Relaxed structures from a DFT study of Ir on W's site at the 1/2⟨111⟩ 71° mixed dislocation in W (Im-3m)

They can include metastable forms and reference structures, such as a clean host or a free molecule. Learned potentials proposed many of the starting structures, and made any amorphous part.

The defect in the dipole's cell (IrW608), relaxed in PBEsol with the first 414 atoms held:
609
Lattice="37.532 0 -0.4553 1.2473 31.2353 0.4388 0 0 8.1959" pbc="T T T"
W 36.922 8.81 -0.157
W 33.022 10.916 -0.154
W 36.726 13.341 -0.213
W 25.342 1.913 -0.13
W 33.29 2.059 -0.055
W 29.279 4.149 -0.1
W 21.42 4.219 -0.142
W 37.208 4.397 -0.07
W 25.363 6.362 -0.116
W 33.159 6.452 -0.11
W 17.566 6.561 -0.118
W 29.231 8.595 -0.12
W 21.526 8.669 -0.101
W 25.385 10.83 -0.106
W 17.797 11.057 -0.054
W 37.399 0.061 0.01
W 13.908 8.953 -0.039
W 6.756 9.249 0.12
W 10.371 11.446 0.058
W 6.653 13.708 0.131
W 2.994 11.273 0.212
W 3.523 6.744 0.343
W 3.838 2.419 0.469
W 7.911 0.322 0.568
W 7.907 4.784 0.565
W 15.943 0.062 0.672
W 20.04 2.066 0.737
W 11.978 2.424 0.666
W 35.546 11.012 0.735
W 27.98 1.911 0.811
W 24.043 4.155 0.781
W 31.907 4.207 0.823
W 16.131 4.413 0.751
W 27.957 6.356 0.797
W 20.171 6.474 0.792
W 35.771 6.537 0.798
W 12.288 6.76 0.789
W 24.091 8.611 0.802
W 31.803 8.641 0.783
W 16.423 8.842 0.838
W 27.934 10.818 0.79
W 20.313 10.959 0.836
W 35.968 2.169 0.872
W 12.826 11.303 0.92
W 16.62 13.393 0.892
W 9.076 9.259 1.008
W 9.16 13.718 0.997
W 12.926 15.843 0.955
W 9.161 18.182 1.005
W 5.337 20.39 1.029
W 12.977 20.359 0.983
W 1.452 22.523 1.033
W 9.16 22.655 1.008
W 13.052 24.835 1.013
W 5.264 24.85 1.003
W 1.271 26.945 0.972
W 9.16 27.111 1.008
W 5.193 29.272 0.968
W 13.122 29.267 1.047
W 5.451 11.428 1.072
W 1.678 13.475 1.123
W 5.385 15.907 1.051
W 1.591 18.018 1.079
W 1.912 8.925 1.174
W 2.36 4.516 1.311
W 6.277 6.861 1.318
W 33.258 31.059 1.315
W 2.561 0.18 1.399
W 6.558 2.53 1.437
W 37.383 29.07 1.386
W 10.575 0.283 1.526
W 37.806 20.226 1.523
W 37.581 24.701 1.46
W 14.682 2.297 1.61
W 10.719 4.663 1.593
W 34.229 13.221 1.635
W 37.92 15.684 1.569
W 22.698 1.971 1.667
W 30.627 1.967 1.747
W 26.66 4.128 1.707
W 18.784 4.309 1.671
W 34.549 4.293 1.742
W 22.768 6.404 1.702
W 30.556 6.389 1.712
W 14.949 6.658 1.708
W 26.66 8.584 1.707
W 18.968 8.748 1.732
W 34.368 8.715 1.682
W 30.483 10.849 1.685
W 22.843 10.88 1.731
W 11.452 9.096 1.848
W 15.3 11.17 1.795
W 19.111 13.28 1.779
W 15.421 15.735 1.838
W 7.911 11.514 1.931
W 11.654 13.638 1.864
W 7.902 15.95 1.929
W 11.69 18.141 1.892
W 15.507 20.279 1.878
W 7.886 20.421 1.924
W 4.017 22.598 1.932
W 11.729 22.629 1.912
W 15.649 24.765 1.923
W 7.863 24.883 1.917
W 3.912 27.032 1.891
W 11.777 27.084 1.933
W 7.839 29.327 1.903
W 4.376 9.074 2.019
W 4.16 13.613 1.998
W 4.102 18.114 1.963
W 15.78 29.173 1.978
W 19.877 31.177 2.043
W 0.517 11.131 2.072
W 0.861 6.637 2.158
W 35.952 31.177 2.249
W 5.245 0.282 2.342
W 1.129 2.289 2.257
W 5.096 4.655 2.27
W 9.261 2.533 2.429
W 13.256 0.18 2.469
W 17.369 2.176 2.541
W 9.531 6.867 2.54
W 36.726 13.341 2.519
W 25.342 1.913 2.602
W 29.279 4.149 2.632
W 21.42 4.219 2.59
W 13.451 4.529 2.555
W 25.363 6.362 2.616
W 33.159 6.452 2.622
W 17.566 6.561 2.614
W 29.231 8.595 2.612
W 21.526 8.669 2.631
W 36.922 8.81 2.575
W 25.385 10.83 2.626
W 33.022 10.916 2.578
W 37.399 0.061 2.742
W 33.29 2.059 2.677
W 37.208 4.397 2.662
W 13.908 8.953 2.693
W 17.797 11.057 2.678
W 14.137 13.515 2.74
W 10.371 11.446 2.79
W 10.42 15.925 2.807
W 14.206 18.062 2.78
W 6.628 18.173 2.849
W 10.435 20.409 2.82
W 6.588 22.644 2.835
W 14.294 22.57 2.815
W 2.66 24.786 2.824
W 10.456 24.877 2.831
W 6.541 27.09 2.815
W 2.529 29.18 2.769
W 10.478 29.326 2.844
W 6.756 9.249 2.852
W 2.994 11.273 2.944
W 6.653 13.708 2.863
W 2.88 15.809 2.904
W 2.798 20.323 2.869
W 14.401 27.02 2.856
W 3.523 6.744 3.075
W 3.838 2.419 3.201
W 7.911 0.322 3.3
W 7.907 4.784 3.297
W 15.943 0.062 3.404
W 11.978 2.424 3.398
W 27.98 1.911 3.543
W 20.04 2.066 3.469
W 24.043 4.155 3.513
W 16.131 4.413 3.483
W 27.957 6.356 3.529
W 20.171 6.474 3.524
W 35.771 6.537 3.53
W 12.288 6.76 3.521
W 24.091 8.611 3.534
W 31.803 8.641 3.515
W 27.934 10.818 3.522
W 35.546 11.012 3.467
W 35.968 2.169 3.604
W 31.907 4.207 3.555
W 16.423 8.842 3.57
W 20.313 10.959 3.568
W 16.62 13.393 3.624
W 9.076 9.259 3.741
W 12.826 11.303 3.652
W 9.16 13.718 3.729
W 12.926 15.843 3.687
W 9.161 18.182 3.737
W 12.977 20.359 3.715
W 9.16 22.655 3.74
W 13.052 24.835 3.745
W 5.264 24.85 3.735
W 1.271 26.945 3.704
W 9.16 27.111 3.74
W 5.193 29.272 3.7
W 5.451 11.428 3.804
W 5.385 15.907 3.783
W 1.591 18.018 3.811
W 5.337 20.39 3.761
W 1.452 22.523 3.765
W 13.122 29.267 3.779
W 1.912 8.925 3.906
W 1.678 13.475 3.855
W 2.36 4.516 4.043
W 6.277 6.861 4.05
W 33.258 31.059 4.047
W 2.561 0.18 4.131
W 37.383 29.07 4.118
W 6.558 2.53 4.169
W 37.581 24.701 4.192
W 10.576 0.283 4.258
W 14.682 2.297 4.342
W 10.719 4.663 4.325
W 37.92 15.684 4.301
W 37.806 20.226 4.255
W 22.698 1.971 4.399
W 26.66 4.128 4.439
W 18.784 4.309 4.403
W 22.768 6.404 4.434
W 30.556 6.389 4.444
W 14.949 6.658 4.44
W 26.66 8.584 4.439
W 34.368 8.715 4.414
W 30.483 10.849 4.417
W 34.229 13.221 4.367
W 30.627 1.967 4.479
W 34.549 4.293 4.474
W 18.968 8.748 4.464
W 22.843 10.88 4.463
W 15.3 11.17 4.526
W 19.111 13.28 4.511
W 11.452 9.096 4.58
W 11.655 13.638 4.596
W 15.421 15.735 4.57
W 11.69 18.141 4.624
W 15.507 20.279 4.61
W 11.729 22.629 4.644
W 7.863 24.883 4.649
W 3.912 27.032 4.623
W 7.839 29.327 4.635
W 7.911 11.514 4.663
W 4.16 13.613 4.73
W 7.902 15.95 4.661
W 4.102 18.114 4.695
W 7.886 20.421 4.656
W 4.017 22.598 4.664
W 15.649 24.765 4.655
W 11.777 27.084 4.665
W 15.78 29.173 4.71
W 4.376 9.074 4.751
W 0.517 11.131 4.804
W 19.877 31.177 4.775
W 0.861 6.637 4.89
W 1.129 2.289 4.989
W 5.096 4.655 5.002
W 35.952 31.177 4.981
W 5.245 0.282 5.074
W 13.256 0.18 5.201
W 9.261 2.533 5.161
W 25.342 1.913 5.334
W 17.369 2.176 5.273
W 21.42 4.219 5.322
W 13.451 4.529 5.287
W 25.363 6.362 5.348
W 17.566 6.561 5.346
W 9.53 6.866 5.272
W 29.231 8.595 5.344
W 36.922 8.81 5.307
W 33.022 10.916 5.31
W 36.726 13.341 5.251
W 33.29 2.059 5.409
W 29.279 4.149 5.364
W 37.207 4.397 5.394
W 33.159 6.452 5.354
W 21.526 8.669 5.363
W 13.908 8.953 5.425
W 25.385 10.83 5.358
W 17.797 11.057 5.41
W 37.399 0.061 5.474
W 10.371 11.446 5.522
W 14.137 13.515 5.472
W 10.42 15.925 5.539
W 14.206 18.062 5.511
W 14.294 22.57 5.547
W 6.541 27.09 5.547
W 2.529 29.18 5.501
W 6.756 9.249 5.584
W 6.653 13.708 5.595
W 2.88 15.809 5.636
W 6.628 18.173 5.581
W 2.798 20.323 5.601
W 10.435 20.409 5.552
W 6.588 22.644 5.567
W 2.66 24.786 5.556
W 10.456 24.877 5.563
W 14.401 27.02 5.588
W 10.478 29.326 5.576
W 2.994 11.273 5.676
W 3.523 6.744 5.807
W 3.838 2.419 5.933
W 7.911 0.322 6.032
W 7.907 4.784 6.029
W 15.943 0.062 6.136
W 11.978 2.424 6.13
W 20.04 2.066 6.201
W 24.043 4.155 6.245
W 16.131 4.413 6.215
W 31.803 8.641 6.246
W 35.546 11.012 6.199
W 27.98 1.911 6.275
W 35.968 2.169 6.336
W 31.907 4.207 6.287
W 27.957 6.356 6.261
W 20.171 6.474 6.256
W 35.771 6.537 6.262
W 12.288 6.76 6.253
W 24.091 8.611 6.266
W 16.423 8.842 6.302
W 27.934 10.818 6.254
W 20.313 10.959 6.3
W 12.826 11.303 6.384
W 16.62 13.393 6.356
W 12.926 15.843 6.419
W 12.977 20.359 6.447
W 1.271 26.945 6.436
W 5.193 29.272 6.432
W 9.076 9.26 6.472
W 5.451 11.428 6.536
W 9.16 13.718 6.46
W 5.385 15.907 6.515
W 1.591 18.018 6.543
W 9.161 18.182 6.469
W 5.337 20.39 6.493
W 1.452 22.523 6.497
W 9.16 22.655 6.472
W 13.052 24.835 6.477
W 5.264 24.85 6.467
W 9.16 27.111 6.472
W 13.122 29.267 6.511
W 1.912 8.925 6.638
W 1.678 13.475 6.587
W 2.36 4.516 6.775
W 6.277 6.861 6.782
W 33.258 31.059 6.779
W 2.561 0.18 6.863
W 6.558 2.53 6.901
W 37.581 24.701 6.924
W 37.383 29.07 6.85
W 10.575 0.283 6.99
W 37.92 15.684 7.033
W 37.806 20.226 6.987
W 22.698 1.971 7.132
W 14.682 2.297 7.074
W 18.784 4.309 7.135
W 10.719 4.663 7.057
W 34.368 8.715 7.146
W 30.483 10.849 7.149
W 34.229 13.221 7.099
W 30.627 1.967 7.211
W 26.66 4.128 7.171
W 34.549 4.293 7.206
W 22.768 6.404 7.166
W 30.556 6.389 7.176
W 14.949 6.658 7.172
W 26.66 8.584 7.171
W 18.968 8.748 7.196
W 22.843 10.88 7.195
W 19.111 13.28 7.243
W 11.452 9.096 7.312
W 15.3 11.17 7.259
W 11.654 13.638 7.328
W 15.421 15.735 7.302
W 15.507 20.279 7.342
W 7.911 11.514 7.395
W 7.902 15.95 7.393
W 4.102 18.114 7.427
W 11.69 18.141 7.356
W 7.886 20.421 7.388
W 4.017 22.598 7.396
W 11.729 22.629 7.376
W 15.649 24.765 7.387
W 7.863 24.883 7.381
W 3.912 27.032 7.355
W 11.777 27.084 7.397
W 15.78 29.173 7.442
W 7.839 29.327 7.367
W 4.376 9.074 7.483
W 0.517 11.131 7.536
W 4.16 13.613 7.462
W 19.877 31.177 7.507
W 0.861 6.637 7.622
W 1.129 2.289 7.721
W 5.096 4.655 7.734
W 35.952 31.177 7.713
W 5.245 0.282 7.806
W 13.256 0.18 7.933
W 9.261 2.532 7.893
W 17.369 2.176 8.005
W 13.451 4.529 8.019
W 9.531 6.866 8.004
W 14.137 13.515 8.204
W 14.206 18.062 8.244
W 2.529 29.18 8.234
W 10.42 15.925 8.271
W 6.628 18.173 8.313
W 2.798 20.323 8.333
W 10.435 20.409 8.284
W 6.588 22.644 8.299
W 14.294 22.57 8.279
W 2.66 24.786 8.288
W 10.456 24.877 8.295
W 14.401 27.02 8.32
W 6.541 27.09 8.279
W 10.478 29.326 8.308
W 2.88 15.809 8.368
W 29.192 13.067 -0.137
W 21.614 13.177 -0.067
W 26.415 24.369 0.246
W 22.385 26.699 0.163
W 22.569 31.053 0.246
W 26.567 28.701 0.297
W 30.576 30.959 0.375
W 30.735 26.592 0.458
W 34.694 28.952 0.458
W 35.298 20.111 0.641
W 34.961 24.602 0.556
W 31.717 13.127 0.75
W 35.431 15.556 0.688
W 31.655 17.637 0.713
W 31.417 22.18 0.687
W 24.13 13.096 0.821
W 27.919 15.291 0.782
W 24.157 17.586 0.848
W 27.896 19.738 0.764
W 24.377 22.131 0.819
W 20.397 15.501 0.874
W 16.708 17.96 0.934
W 20.519 20.067 0.914
W 16.852 22.492 0.981
W 20.882 24.579 1.003
W 17.039 26.93 1.043
W 25.121 26.558 1.135
W 21.145 28.937 1.106
W 25.246 30.954 1.193
W 29.268 28.712 1.287
W 29.547 24.384 1.415
W 33.464 26.725 1.407
W 33.895 22.318 1.538
W 34.137 17.77 1.589
W 30.356 19.83 1.634
W 26.66 13.057 1.708
W 30.435 15.336 1.659
W 26.659 17.526 1.709
W 26.722 21.983 1.703
W 22.893 15.393 1.757
W 19.199 17.845 1.819
W 22.99 19.932 1.784
W 19.396 22.396 1.87
W 23.555 24.469 1.926
W 19.696 26.824 1.963
W 23.853 28.803 2.057
W 27.932 26.462 2.175
W 27.909 30.916 2.151
W 36.146 26.842 2.33
W 31.986 28.824 2.25
W 36.427 22.428 2.415
W 32.301 24.495 2.374
W 32.938 15.435 2.54
W 36.624 17.899 2.471
W 32.814 19.977 2.499
W 29.191 13.068 2.596
W 25.399 15.31 2.638
W 29.161 17.544 2.573
W 25.443 19.788 2.646
W 29.037 21.994 2.598
W 21.614 13.176 2.665
W 17.909 15.619 2.722
W 21.68 17.719 2.702
W 21.917 22.283 2.734
W 18.023 20.182 2.765
W 18.258 24.678 2.83
W 22.383 26.701 2.895
W 18.455 29.061 2.906
W 26.338 24.376 2.956
W 26.566 28.701 3.028
W 22.568 31.054 2.978
W 30.576 30.958 3.107
W 30.731 26.586 3.188
W 34.693 28.952 3.19
W 34.961 24.602 3.288
W 35.431 15.557 3.42
W 31.655 17.636 3.444
W 35.297 20.111 3.373
W 31.422 22.175 3.429
W 31.717 13.128 3.482
W 27.919 15.29 3.512
W 27.898 19.733 3.507
W 24.131 13.098 3.552
W 20.398 15.503 3.606
W 24.166 17.602 3.579
W 20.517 20.068 3.645
W 24.361 22.129 3.575
W 16.709 17.959 3.666
W 16.852 22.492 3.712
W 20.879 24.579 3.735
W 17.039 26.93 3.775
W 21.145 28.936 3.839
W 25.128 26.558 3.877
W 25.248 30.953 3.925
W 29.266 28.71 4.019
W 33.465 26.725 4.137
W 29.562 24.374 4.15
W 34.136 17.77 4.321
W 33.9 22.316 4.269
W 26.659 13.057 4.44
W 30.435 15.337 4.391
W 26.659 17.523 4.443
W 30.355 19.827 4.373
W 26.715 21.963 4.425
W 22.893 15.392 4.488
W 22.988 19.93 4.516
W 19.199 17.845 4.551
W 19.398 22.397 4.601
W 23.552 24.478 4.657
W 19.696 26.824 4.695
W 23.852 28.806 4.79
W 27.926 26.444 4.907
W 27.909 30.915 4.883
W 31.986 28.824 4.981
W 36.427 22.428 5.147
W 32.308 24.497 5.105
W 36.147 26.842 5.062
W 36.624 17.899 5.203
W 32.814 19.974 5.232
W 29.192 13.067 5.327
W 32.939 15.434 5.272
W 29.168 17.529 5.306
W 21.614 13.176 5.397
W 25.4 15.313 5.368
W 21.681 17.72 5.433
W 25.443 19.793 5.392
W 29.018 22.004 5.353
W 17.909 15.619 5.454
W 18.021 20.183 5.497
W 21.901 22.283 5.469
W 18.257 24.678 5.562
W 22.386 26.7 5.63
W 18.455 29.061 5.638
W 26.342 24.315 5.701
W 22.567 31.055 5.711
W 26.568 28.699 5.762
W 30.575 30.959 5.839
W 30.739 26.594 5.915
W 34.694 28.952 5.922
W 34.962 24.602 6.02
W 35.298 20.11 6.105
W 31.717 13.128 6.214
W 27.918 15.29 6.245
W 35.431 15.556 6.152
W 31.655 17.638 6.179
W 27.905 19.712 6.229
W 31.421 22.177 6.156
W 24.131 13.097 6.285
W 20.398 15.503 6.338
W 24.163 17.597 6.309
W 24.34 22.144 6.294
W 16.708 17.959 6.398
W 20.516 20.067 6.377
W 16.854 22.492 6.444
W 20.878 24.581 6.468
W 17.039 26.93 6.507
W 25.134 26.546 6.609
W 21.146 28.937 6.57
W 25.248 30.953 6.657
W 29.268 28.712 6.75
W 29.601 24.392 6.875
W 33.466 26.726 6.87
W 33.899 22.317 7.001
W 30.435 15.335 7.123
W 34.138 17.769 7.054
W 30.349 19.835 7.107
W 26.66 13.057 7.172
W 22.891 15.39 7.22
W 26.657 17.52 7.176
W 22.99 19.933 7.246
Ir 26.694 21.918 7.165
W 19.198 17.845 7.283
W 19.396 22.397 7.335
W 23.557 24.463 7.389
W 19.696 26.825 7.428
W 23.852 28.807 7.519
W 27.94 26.452 7.633
W 27.91 30.917 7.615
W 31.986 28.824 7.714
W 32.311 24.5 7.841
W 36.146 26.842 7.794
W 36.624 17.899 7.935
W 36.425 22.428 7.879
W 32.938 15.435 8.004
W 29.164 17.539 8.04
W 32.814 19.976 7.963
W 25.4 15.312 8.1
W 25.433 19.776 8.119
W 29.021 22.039 8.054
W 17.909 15.619 8.186
W 21.68 17.721 8.164
W 18.022 20.182 8.229
W 21.91 22.282 8.203
W 18.258 24.679 8.294
W 18.455 29.061 8.37
